Simulation summary

Task: estimate the rev-vdW-DF2 result for Sb substituting for one Mo atom 0.7 Å beneath the stepped Mo(321) surface.
Answer: signed vertical distance of Sb above the clean slab's top atoms -0.13 angstrom, off-centre displacement of the antimony atom 0.65 angstrom, Sb–Mo nearest-neighbour distance 2.78 angstrom, Bader charge on Sb -0.34 e and maximum host-atom displacement 0.08 angstrom